Calculated properties

When CuAg3Hg2Si2S8 in P1 is calculated with DFT-PBEsol, the direction-averaged hole mass m<sub>h</sub> (harmonic mean) is 0.496 m0 and the mixing enthalpy with respect to Pmn21 Cu<sub>2</sub>HgSiS<sub>4</sub> and Pmn21 Ag<sub>2</sub>HgSiS<sub>4</sub> is 5.142 meV per atom. We ran DFT-PBEsol on the (101) surface plane of mercury sulfide (HgS) in #136 (14.4 Å thick) and found that its IP is 5.8 eV. Experiment gives HgS (phase not stated) an ionisation energy of 5.9 eV (photoelectric threshold).